1. InP, uniaxially strained by +2.4% along [001], zero transverse strain: PBE0 calculated energy gap 1.8 eV; vs observed: unstrained InP (F-43m): band gap = 1.35 eV (300 K)
2. Zn6Cd2S6TeSe (Pm), biaxial ε∥ = +3%, (100) plane: PBEsol mean atomic volume 23 Å^3/atom
3. rutile-type RuO2, biaxial ε∥ = -1.2%, (001) plane: PBEsol average DOS within approximately ±0.2 eV of the Fermi level 0.539 states/eV per atom, total energy per atom referenced to zero strain 4.388 meV/atom, ⟨σ∥⟩ (tension positive) -5.453 GPa
4. Pt2HfCa (Amm2), cell parameters taken from BaHfPt2: LDA average nearest-neighbor distance 2.775 Å, ⟨d⟩ from the Ca site to its 5 NNs 3.102 Å
5. Fe2RuBiO6 (R3), under 5 GPa pressure: PBEsol (remark: not the ground state) average DOS within approximately ±0.2 eV of the Fermi level 0.618 states/eV per atom, spin polarization near the Fermi level -68.28 %, largest atomic spin magnetic moment 3.472 μ_B
6. Pd12ZnAl3 (P4/mmm): PET-OMat-S (machine-learned potential) lowest optical-branch frequency at the BZ center (negative for an imaginary mode) 51.82 cm^-1
7. Cd5SSe2Te2 (R3m), biaxial ε∥ = -3%, (0001) plane: Stillinger-Weber (force field) total energy per atom referenced to zero strain 16.05 meV/atom, ⟨σ∥⟩ (tension positive) -3.024 GPa
8. NbLi6AsO8 (P2): PBEsol mean atomic volume 9 Å^3/atom
9. Mn (Im-3m): PBE (remark: doubtful) spin polarization near the Fermi level 52.03 %
10. Sn2FeNaO6 (C2/c): r²SCAN (remark: not the ground state) a-axis lattice constant 11.52 Å, cell parameter along the b axis 8.980 Å, lattice parameter c 5.778 Å, calculated density 4.946 g/cc, average nearest-neighbor distance 2.019 Å, conventional-cell β 112.1 deg
11. B2 AlNi, cell parameters taken from RuAl: WC+SOC total magnetic moment per atom 0.0 μB per atom
12. cinnabar-type CdTe (P3_221): PET-OMat-S (machine-learned potential) energy difference ΔE vs. the rock salt (B1) structure -77.68 meV/atom